| Compound | Symmetry | System | Theory | Remark | Result |
|---|---|---|---|---|---|
| RhSbSe4 | C2/m, monoclinic | nanosheet, N = 4 layers | N12 | - | calculated band gap 0.6 eV |
| Au6In2Sn | C2/m, monoclinic | (010) facet, film 8.0 angstroms in thickness | DFT-LDA | - | surface energy 0.5 J/m2 |
| In3Ga4AlSb8 | Pm, monoclinic | - | r²SCAN | - | lattice constant a 7.727 Å; lattice constant b 4.449 Å; lattice constant c 14.76 Å |
| Sc5Si3 | P6_3/mcm, hexagonal | Sn-for-Sc substitution (Sn_Sc) (15-fold site), 1/20 substitution | HSE03 | - | density of states within about 0.4 eV of the Fermi level 0.487 states/eV per atom |
| In3Ga3PSb5 | Cm, monoclinic | - | HSE | - | calculated widest gap near the Fermi level 0.464 eV; calculated gap between filled and empty levels 0.464 eV |
| HfGeO4 | C2/c | neutral Ge-on-Hf antisite, 24-atom cell, from the pure elements | MACE-MPA-0+D3(BJ) (machine-learned potential) | - | defect formation energy 8.1 eV |
| Si2GeSn | I2_12_12_1, orthorhombic | Pb-for-Si substitution (Pb_Si) (next to 2 Ge and 2 Si), 1/16 substitution | r2SCAN+rVV10 | - | substitution energy 0.7 eV |
| ScPd5S | P4/mmm, tetragonal | neutral Sc self-interstitial (Sc_i), 28 atoms per supercell, pure elements as reference | MS-B86bl | doubtful: it includes the strain energy of another functional's geometry | defect formation energy -0.2 eV |
| Ba4La4Sb3As | Amm2, orthorhombic | - | PET-OMat-S (machine-learned potential) | - | bulk modulus 30 GPa |
| Hf3Fe2Cu | P4/mmm, tetragonal | Ni-for-Fe substitution (Ni_Fe), 1/8 substitution | r²SCAN | - | density of states within about 0.4 eV of the Fermi level 0.671 states/eV per atom; spin polarisation near the Fermi level 3.03 % |
| Pb3Sn2S2Se3 | R3m, rhombohedral | (11-20) facet, film 8.4 angstroms in thickness | HSE | doubtful: the cells may differ in a second way, such as a distortion that only some of them made, so their differences needn't come from the stated change | surface energy 0.2 J/m2 |
| TaTi3Mo2Pt2 | I4mm, tetragonal | - | HSE | - | energy of formation -0.6 eV/atom |